Relaxed structures from a DFT study of interstitial O near the interface of amorphous HfO2 on amorphous InGaZn4O7

They can include metastable forms and reference structures, such as a clean host or a free molecule. Learned potentials proposed many of the starting structures, and made any amorphous part.

A periodic cell (Ga22Hf80In22O315Zn88), relaxed in HSE06:
527
Lattice="11 11 0 -11 11 0 0 0 26.5684" pbc="T T T"
O -6.621 8.613 0.115
O 4.432 8.583 0.156
O -0.047 7.107 0.548
O -0.059 18.101 0.522
O 2.946 6.471 0.641
O 2.943 17.479 0.64
In 1.528 2.498 0.848
In 1.444 13.522 0.84
O -4.246 8.946 0.922
O -1.287 9.484 0.88
O -1.241 20.49 0.861
Zn 0.155 10.777 1.044
Zn -3.666 7.084 1.116
O 6.806 9.014 1.056
Zn -3.682 18.12 1.11
Zn 0.209 21.781 1.052
O -4.847 5.513 1.325
O -4.845 16.551 1.313
O 1.292 4.46 1.449
Zn -8.137 8.368 1.425
Zn 2.843 8.356 1.424
In 8.066 10.61 1.405
Zn -5.109 12.789 1.423
Zn 5.934 12.817 1.39
O 1.875 9.972 1.459
O -5.829 10.972 1.496
O 5.178 10.997 1.507
O 1.283 15.484 1.458
O -9.129 9.956 1.563
In -3.026 10.483 1.565
O 7.942 12.607 1.896
O -0.082 1.594 2.008
Zn 4.405 6.023 1.974
O -0.129 12.563 2.024
Zn 4.418 17.056 1.955
Zn 3.318 11.101 2.116
Zn -0.83 7.906 2.184
Zn -7.654 11.056 2.186
Zn -0.828 18.873 2.154
O -3.186 12.405 2.285
Zn -5.469 9.163 2.527
Zn 5.452 9.181 2.505
O -8.343 12.855 2.475
O 2.626 12.897 2.457
O -5.598 14.219 2.597
Ga -1.646 2.443 2.656
O -2.079 4.193 2.673
Zn -4.071 4.363 2.712
O 5.48 14.122 2.715
O -2.096 15.077 2.663
Zn -4.085 15.368 2.689
O -2.573 7.252 2.791
Ga -1.699 13.319 2.764
O -2.532 18.113 2.762
O -6.774 7.812 2.87
O 4.182 7.797 2.877
Zn 1.462 5.153 3.199
Zn 1.464 16.205 3.195
O 3.449 5.404 3.618
O -3.936 9.956 3.577
O 7.399 10.767 3.637
O 3.453 16.439 3.601
Zn 0.98 1.771 3.732
O 0.126 6.51 3.662
Zn 0.992 12.855 3.722
In -7.269 14.205 3.741
In 3.715 14.261 3.711
O 0.117 17.543 3.661
O -0.727 9.169 3.926
O -0.85 20.168 3.934
O 6.789 9.481 4.016
O -6.947 10.523 4.006
O 3.99 10.615 3.983
In -1.955 5.723 4.141
In -1.906 16.585 4.134
O -1.149 1.874 4.425
O 1.698 3.51 4.41
Zn 8.297 8.37 4.355
Zn -2.775 8.675 4.431
Zn -5.186 11.236 4.411
Zn 5.657 11.48 4.433
O 1.704 14.562 4.407
O -1.031 12.866 4.506
O -3.912 4.904 4.628
Ga 3.613 7.037 4.609
O 2.198 8.363 4.614
Zn 9.583 10.961 4.555
O -3.891 15.833 4.612
Ga 3.62 18.075 4.595
O 2.179 19.374 4.6
Zn -0.851 10.934 4.735
Ga 0.413 7.952 4.781
Ga 0.385 19.007 4.772
O 1.299 11.319 5.103
O -9.61 11.353 5.091
O -5.991 13.069 5.051
Ga 2.761 10.044 5.169
Ga -8.235 10.053 5.169
O 4.883 13.206 5.152
Zn -4.625 14.34 5.502
Zn 6.321 14.432 5.528
O -2.713 7.202 5.687
O -5.951 7.418 5.695
O 5.051 7.377 5.703
O -2.706 18.053 5.713
Zn 1.044 4.661 5.898
O -0.956 4.955 5.862
Zn 1.082 15.68 5.924
O -0.911 15.924 5.875
Zn -1.451 3.051 6.057
Zn -4.471 6.184 6.092
O -2.088 10.415 6.128
Zn -1.405 14.034 6.124
Zn -4.486 17.111 6.072
O 2.379 6.073 6.264
O 8.882 10.494 6.252
O 2.393 17.097 6.284
O -4.973 10.862 6.399
O 5.964 10.944 6.397
Ga 1.207 1.328 6.645
O 0.089 7.925 6.583
O 0.074 18.945 6.573
Zn 5.417 9.02 6.683
Ga 1.193 12.335 6.669
O -3.209 13.416 6.745
Zn -5.646 9.001 6.773
Zn -6.322 12.307 6.791
O 7.739 13.47 6.757
O 0.441 2.96 6.906
O -7.694 9.533 6.895
O 3.323 9.531 6.882
Zn 4.645 12.364 6.862
O 0.494 13.986 6.939
O -5.619 15.523 6.896
O 5.387 15.584 6.94
Ga -3.298 11.509 6.963
Ga 7.629 11.567 7
In -1.526 6.564 7.336
Zn -0.805 9.559 7.378
In -1.509 17.549 7.351
Zn -0.805 20.586 7.357
Zn 3.716 5.302 7.487
O 2.836 12.136 7.463
O -8.13 12.165 7.456
Zn 3.719 16.331 7.52
Zn 1.992 7.653 7.553
Zn 1.999 18.669 7.555
O 0.112 11.294 7.729
O 0.227 0.239 7.754
O -3.336 5.546 8.028
O -3.331 16.501 8.039
O 6.36 8.37 8.332
O -4.652 8.356 8.373
In -4.402 14.668 8.439
Ga -8.346 10.472 8.488
Ga 2.678 10.458 8.487
O -5.73 13.037 8.513
In 6.602 14.693 8.454
O 5.242 13.075 8.569
Zn 0.646 3.879 8.699
O -0.303 5.572 8.737
Zn 0.659 14.888 8.737
O 3.497 6.899 8.844
O -1.595 8.391 8.763
O 1.472 9.091 8.84
O -3.283 11.267 8.769
O 7.659 11.303 8.8
O -0.294 16.577 8.756
O -1.598 19.394 8.751
O 2.615 4.155 8.893
O 2.619 15.163 8.927
O 3.513 17.903 8.869
O 1.511 20.054 8.886
Zn -7.668 13.362 9.214
Zn 3.309 13.371 9.263
Zn 4.652 8.367 9.414
Ga 0.267 0.92 9.467
Zn -6.362 8.372 9.488
Ga 0.259 11.919 9.463
In -4.25 6.483 9.63
O -6.8 10.266 9.609
O 4.199 10.257 9.616
Zn -5.254 11.547 9.632
In -4.242 17.469 9.614
Zn 5.727 11.564 9.672
O -0.293 2.592 9.813
In -3.285 9.354 9.812
In 7.706 9.363 9.795
O -0.296 13.591 9.824
O -8.94 11.773 9.874
O 2.053 11.771 9.871
O -5.64 15.916 10.036
O 5.366 15.925 10.065
In -0.052 8.943 10.3
In -0.065 19.938 10.279
In 3.309 5.518 10.446
O -0.868 10.872 10.403
O 10.123 10.87 10.387
Zn -2.741 12.364 10.448
O -3.627 14.133 10.421
O 7.372 14.146 10.431
Ga -0.714 5.926 10.465
Zn 8.241 12.371 10.469
In 3.319 16.529 10.473
Ga -0.719 16.927 10.483
O 6.066 8.001 10.832
O -2.557 6.135 10.892
O -4.926 8.01 10.875
O -2.564 17.125 10.896
O -6.914 13.107 11.044
O 0.527 7.13 11.074
O -4.087 10.991 11.103
O 6.906 10.986 11.128
O 4.083 13.092 11.076
O 0.505 18.14 11.098
Zn -5.428 14.369 11.368
Zn 5.572 14.37 11.381
O -2.061 8.873 11.496
In -7.667 10.991 11.544
O -2.076 19.873 11.483
In 3.326 10.977 11.556
Zn -2.571 15.276 11.645
Zn -2.57 4.291 11.653
O -0.573 4.564 11.719
O -0.571 15.558 11.725
Zn -0.232 2.637 11.771
Zn -0.232 13.63 11.783
O 1.594 9.805 11.947
O -9.402 9.826 11.956
O 2.307 4.617 12.073
O 3.715 6.92 12.059
O 2.313 15.617 12.093
O 3.708 17.949 12.057
Zn 2.06 7.957 12.176
Zn -1.576 10.623 12.249
Zn 9.421 10.62 12.238
Zn 2.049 18.977 12.175
O -1.916 12.605 12.303
O 9.088 12.607 12.303
Zn -8.249 13.685 12.395
Zn 2.747 13.68 12.414
Ga 5.176 7.953 12.536
Zn -2.695 7.398 12.558
Ga -5.833 7.965 12.583
O 4.71 9.731 12.593
O -6.284 9.754 12.599
Zn -2.692 18.397 12.552
O 1.024 1.85 12.972
Zn -4.626 10.797 12.951
Zn 6.359 10.792 12.967
O 1.024 12.838 12.982
Zn 0.554 5.46 13.08
Zn 0.557 16.463 13.085
O -5.853 15.026 13.175
O 5.143 15.024 13.187
O -4.457 7.039 13.428
O 6.537 7.046 13.414
O 3.727 11.93 13.476
O -7.277 11.954 13.458
O -2.819 4.11 13.572
Zn 3.48 5.118 13.627
O -2.819 15.11 13.568
Zn 3.479 16.103 13.649
Zn -9.955 10.87 13.695
Zn 1.044 10.867 13.706
O 1.394 7.127 13.785
O -4.458 12.629 13.79
O 6.541 12.629 13.798
O 1.396 18.131 13.786
O -1.448 6.667 13.894
O -0.798 9.978 13.888
Ga -2.731 13.282 13.869
Ga 8.27 13.281 13.869
O -1.447 17.667 13.886
O -0.804 20.979 13.881
Zn -4.51 5.097 13.987
Zn -4.51 16.101 13.976
Zn -0.252 8.128 14.345
O -3.83 9.6 14.29
O 7.157 9.6 14.301
Zn -0.254 19.131 14.338
O 2.952 3.213 14.398
O 2.95 14.197 14.41
O -0.072 4.275 14.643
Zn -6.928 10.275 14.612
Zn 4.07 10.258 14.626
O -0.074 15.274 14.644
O -6.486 8.208 14.725
Hf -6.195 13.248 14.679
Hf 4.805 13.238 14.691
O 4.507 8.216 14.755
O -8.814 9.734 14.904
O 2.175 9.729 14.908
Hf 1.133 2.697 14.978
Hf 1.127 13.694 14.991
O -1.697 12.539 15.19
O 9.301 12.538 15.191
Hf -1.722 5.264 15.357
O 3.099 5.762 15.446
Hf 2.574 7.718 15.435
Hf -2.259 10.335 15.383
Hf 8.74 10.336 15.379
Hf -1.725 16.267 15.351
Hf 2.578 18.723 15.428
Hf -4.492 7.855 15.53
Hf 6.501 7.859 15.526
O 3.095 16.762 15.454
O -3.733 5.904 15.621
O -10.029 11.864 15.593
O 0.969 11.863 15.608
O -3.737 16.907 15.609
O -6.231 11.701 16.018
O 4.768 11.697 16.031
O -5.904 14.776 16.044
O 5.094 14.774 16.048
O -2.53 8.355 16.117
O -2.526 19.353 16.106
O -2.811 3.771 16.243
O 0.64 7.948 16.169
O -2.811 14.774 16.239
O 0.643 18.959 16.161
O -0.755 10.003 16.629
O -3.465 11.472 16.553
O 7.533 11.471 16.551
O -0.757 21.007 16.625
O 1.827 3.316 16.804
O 1.821 14.315 16.811
Hf -9.698 10.28 16.863
Hf 1.303 10.279 16.875
O -5.615 6.577 17.018
O 5.383 6.57 17.02
O -5.131 9.111 17.006
O 5.88 9.105 17.018
Hf 3.383 4.632 17.125
O -1.185 6.034 17.14
Hf 3.376 15.63 17.132
O -1.182 17.033 17.132
O -8.102 8.768 17.199
O 2.895 8.771 17.205
Hf -2.274 13.079 17.229
Hf 8.725 13.076 17.23
Hf -4.409 4.719 17.379
Hf -4.409 15.722 17.375
Hf -0.911 8.043 17.47
Hf -0.911 19.042 17.46
Hf -5.155 11.077 17.665
Hf 5.847 11.073 17.671
O -0.755 3.514 18.057
O -9.063 11.701 18.071
O 1.934 11.702 18.085
O -0.759 14.514 18.059
Hf -6.524 7.931 18.187
Hf 4.476 7.929 18.187
O -0.852 1.038 18.294
O 2.975 6.226 18.319
O -0.858 12.037 18.301
O -3.764 13.86 18.331
O 7.237 13.864 18.336
O 2.976 17.225 18.324
Hf 0.905 2.306 18.502
Hf 0.898 13.304 18.516
O -6.119 15.263 18.501
O 4.878 15.264 18.502
O 0.316 20.395 18.642
O 0.315 9.397 18.652
O -3.322 16.809 18.744
O -3.325 5.811 18.75
O -2.258 8.663 18.924
O -2.259 19.659 18.91
O -6.264 9.88 18.967
O 4.728 9.878 18.966
O -3.512 11.283 19.012
O 7.494 11.291 19.008
O 2.318 3.798 19.204
Hf -1.453 5.094 19.188
O -5.914 12.485 19.211
O 5.079 12.483 19.207
O 2.314 14.796 19.207
Hf -1.454 16.096 19.189
O 0.305 6.864 19.344
O 0.303 17.858 19.339
Hf -1.648 10.603 19.571
Hf 9.357 10.6 19.557
O -5.37 7.424 19.837
O 5.63 7.425 19.836
Hf 1.848 5.674 20.076
Hf -6.82 14.224 20.086
Hf 4.177 14.219 20.083
Hf 1.845 16.672 20.08
Hf -3.343 7.678 20.296
Hf 7.656 7.685 20.293
Hf -3.804 12.978 20.315
Hf 7.202 12.977 20.32
O -2.352 3.624 20.377
Hf 1.056 8.755 20.374
O -2.357 14.623 20.376
Hf 1.064 19.759 20.363
O 0.635 1.992 20.506
O 0.62 12.989 20.519
O 2.748 7.562 20.627
O -8.606 10.3 20.554
O 2.383 10.299 20.569
Hf -6.648 10.965 20.555
Hf 4.338 10.963 20.55
O 2.749 18.561 20.63
O -0.056 4.667 20.721
O -0.064 15.667 20.726
O -2.028 12.113 20.849
O 8.984 12.114 20.841
O -2.016 6.393 20.926
O -2.027 17.393 20.932
O -0.126 21.331 21.043
O -0.133 10.329 21.056
O -5.113 14.401 21.11
O 5.886 14.408 21.1
O 3.561 4.985 21.19
O -7.676 12.658 21.174
O 3.318 12.656 21.177
O 3.558 15.976 21.187
O -2.653 9.504 21.292
O 8.349 9.497 21.266
O -4.846 11.508 21.43
O 6.146 11.502 21.416
Hf -0.978 2.726 21.552
Hf -1 13.725 21.567
Hf -6.316 7.385 21.67
Hf 4.682 7.374 21.667
Hf -9.423 11.702 21.824
Hf 1.571 11.704 21.837
O -6.29 9.438 21.892
O 4.689 9.435 21.89
O -0.053 7.977 22.072
O -0.048 18.978 22.054
O -4.293 7.973 22.16
O 6.696 7.989 22.161
O 1.394 5.936 22.312
O 1.395 16.93 22.308
Hf -0.779 5.881 22.453
Hf -0.781 16.882 22.455
O -5.275 5.883 22.648
O 5.752 5.879 22.629
O 7.823 13.518 22.644
Hf -4.405 10.028 22.711
Hf 6.556 10.037 22.718
O -3.153 13.528 22.667
Hf -1.138 20.848 22.818
O -0.156 1.154 22.93
Hf -1.118 9.852 22.851
O -0.163 12.144 22.946
O 1.723 3.263 22.971
O -9.357 9.715 22.987
O 1.615 9.717 23.011
O 1.732 14.246 22.968
Hf -4.466 15.059 22.969
Hf 6.526 15.072 22.954
Hf 2.948 4.681 23.139
Hf 2.946 15.675 23.132
O -0.717 3.933 23.179
O -0.703 14.933 23.189
O -2.735 5.487 23.426
O 3.559 7.252 23.357
O 3.555 18.277 23.357
Hf 1.529 18.706 23.446
Hf 1.531 7.702 23.464
O 8.265 10.876 23.514
O -2.726 16.48 23.451
O -2.72 10.876 23.555
O -6.387 14.482 23.627
O 4.613 14.483 23.629
O -2.174 8.267 23.798
O -8.634 11.992 23.762
O 2.36 11.983 23.783
O -2.169 19.254 23.765
Hf -3.894 7.073 24.1
Hf -3.898 18.073 24.082
O -5.275 11.594 24.231
O 5.69 11.591 24.197
Hf 0.533 2.464 24.484
O -0.04 6.719 24.48
O -4.95 8.885 24.495
O 6.029 8.878 24.505
Hf 0.534 13.46 24.484
O -0.045 17.711 24.461
Hf -3.25 12.493 24.648
Hf 7.752 12.51 24.585
O -0.217 9.654 24.747
O -0.225 20.663 24.704
Hf -6.939 12.875 24.84
Hf 4.05 12.882 24.843
Zn -1.872 4.134 24.877
O 2.454 5.675 24.859
O 7.167 14.569 24.94
Zn -1.87 15.12 24.879
O 2.457 16.672 24.851
Hf -9.162 10.43 24.964
Hf 1.83 10.428 24.998
O -3.832 14.561 24.963
O -1.472 2.088 25.078
O -1.465 13.094 25.098
O 5.594 6.104 25.239
O -5.41 6.122 25.259
O 2.177 8.418 25.271
O 2.132 19.41 25.268
Hf -7.103 7.161 25.457
Hf 3.909 7.15 25.468
O 2.393 2.898 25.582
Hf -1.157 8.086 25.648
O 2.388 13.898 25.594
Hf -1.146 19.094 25.613
O -0.029 4.104 25.715
O -7.344 11.014 25.739
O -0.018 15.096 25.731
O 3.66 11.02 25.762
O -2.815 6.984 25.916
O -2.84 18.062 25.913
O 0.826 0.867 26.034
O 0.808 11.88 26.044
Hf -5.447 10.174 26.06
Hf 5.532 10.173 26.056
O 7.28 11.295 26.176
Zn 5.904 15.402 26.239
O -3.71 11.358 26.3
Zn -5.103 15.394 26.257
Hf 1.08 5.628 26.391
O -5.904 13.596 26.371
O 5.098 13.608 26.374
Hf 1.088 16.633 26.382
